Computed values

harmonic transition-state theory on rev-vdW-DF2 run on bond scission of adsorbed MoO(OH)Br2 that gives MoO2Br2* and H* on molybdenum (111) (remark: this method missed its lab check on barriers; only an estimate, as no saddle converged) finished: log10 k_fwd (s⁻¹) at 200 °C = 8.5, log10 k_fwd (s⁻¹) at 300 °C = 9.2, log10 k_fwd (s⁻¹) at 400 °C = 9.8, log10 of the backward rate constant in site⁻¹ s⁻¹ at 300 °C and unit coverages = 0.4
harmonic transition-state theory on r2SCAN+rVV10//rev-vdW-DF2 run on bond scission of adsorbed CH3O that gives CH3* and O* on ruthenium (10-15) (remark: the same calculation in rev-vdW-DF2 missed its lab check on barriers) finished: log10 k_fwd (s⁻¹) at 200 °C = -2.0, log10 k_fwd (s⁻¹) at 300 °C = 0.6, log10 k_fwd (s⁻¹) at 400 °C = 2.5, log10 of the backward rate constant in site⁻¹ s⁻¹ at 300 °C and unit coverages = -9.2
harmonic transition-state theory on optB88-vdW//rev-vdW-DF2 run on the reaction HCOO* → HCO* + O* on Ir(211) (remark: the same calculation in rev-vdW-DF2 missed its lab check on barriers) finished: log10 k_fwd (s⁻¹) at 200 °C = -1.8, log10 k_fwd (s⁻¹) at 300 °C = 0.7, log10 k_fwd (s⁻¹) at 400 °C = 2.4, log10 of the backward rate constant in site⁻¹ s⁻¹ at 300 °C and unit coverages = 0.4
harmonic transition-state theory on r2SCAN+rVV10//rev-vdW-DF2 run on reaction Rh(Cp)* → Rh* + (Cp)* on Rh(111) precovered with 7.9 CO per nm², lateral cell area: 1.01 nm² (remark: the same calculation in rev-vdW-DF2 missed its lab check on clean surfaces' barriers; a lower path may have been missed; DFT didn't follow the whole path; the slab's lower magnetic state isn't used) finished: log10 k_fwd (s⁻¹) at 200 °C = -2.7, log10 k_fwd (s⁻¹) at 300 °C = -0.3, log10 k_fwd (s⁻¹) at 400 °C = 1.4, log10 of the backward rate constant in site⁻¹ s⁻¹ at 300 °C and unit coverages = 3.6
harmonic transition-state theory on optB88-vdW//rev-vdW-DF2 run on reaction NiCp(NO)* → Ni(cyclo[CCHCHCHCH])(NO)* + H* on Ni(111) (remark: the same calculation in rev-vdW-DF2 missed its lab check on barriers) finished: log10 k_fwd (s⁻¹) at 200 °C = 5.0, log10 k_fwd (s⁻¹) at 300 °C = 6.4, log10 k_fwd (s⁻¹) at 400 °C = 7.4, log10 of the reactive sticking probability at 300 °C = 0.0
harmonic transition-state theory on optB88-vdW//rev-vdW-DF2 run on dissociation of adsorbed CH2CNH into CH2CN* and H* on Si-terminated TaSi2(10-12) (remark: the same calculation in rev-vdW-DF2 missed its lab check on barriers) finished: log10 k_fwd (s⁻¹) at 200 °C = 2.2, log10 k_fwd (s⁻¹) at 300 °C = 4.2, log10 k_fwd (s⁻¹) at 400 °C = 5.6, log10 of the backward rate constant in site⁻¹ s⁻¹ at 300 °C and unit coverages = 4.5, log10 of the reactive sticking probability at 300 °C = 0.0